{"formula": "Cd4Se3Te", "sg": "P4/mmm", "xc": "rev-vdW-DF2", "formation energy from the elements [eV/atom]": -0.41}
{"formula": "TiCoCuAg", "sg": "P4mm", "xc": "GGA-PBEsol", "computed band gap [eV]": 0.00}
{"formula": "Fe2CoMnB4", "sg": "Pm", "xc": "PET-OMat-S (machine-learned potential)", "remark": "without LO-TO splitting", "maximum zone-center phonon frequency (no LO-TO splitting) [cm⁻¹]": 745}
{"formula": "La2AlAs3", "sg": "P-6m2", "xc": "PET-MAD-S 1.6 (machine-learned potential)", "V/N [Å³ per atom]": 26.1}
{"formula": "HfSSe", "sg": "P2_1/m", "case": "uniaxial [001] strain of +1.6%", "xc": "SevenNet-l3i5+D3(BJ) (machine-learned potential)", "min. optical phonon freq. at Γ (imag. as negative) [cm⁻¹]": 57.18}
{"formula": "Ba2SnGeF8", "sg": "P4mm", "xc": "r2SCAN+rVV10", "computed minimum direct band gap [eV]": 3.933}
{"formula": "SnSiO4", "sg": "Cmmm", "case": "+1% uniaxial strain along [100], other dimensions held", "xc": "GGA-PBE", "remark": "without LO-TO splitting", "maximum zone-center phonon frequency (no LO-TO splitting) [cm⁻¹]": 790}
{"formula": "ordered Si0.5Ge2.5Sb4", "sg": "Pm", "xc": "GGA-PBEsol", "V/N [Å³ per atom]": 32.4}